barium gold gallium germanide (BaAuGaGe2) (I-4m2) | r2SCAN | product of resistivity and electron mean free path along the least favourable axis: 31.6 ×10⁻¹⁶ Ω m²
La4IrAu intermetallic (P21/m) | r2SCAN | imaginary part of the dielectric constant due to interband transitions at 0.5 eV: 88 | imaginary part of the dielectric constant due to interband transitions at 0.75 eV: 55 | imaginary part of the dielectric constant due to interband transitions at 1 eV: 41 | imaginary part of the dielectric constant due to interband transitions at 1.25 eV: 34 | imaginary part of the dielectric constant due to interband transitions at 1.5 eV: 26 | imaginary part of the dielectric constant due to interband transitions at 2 eV: 14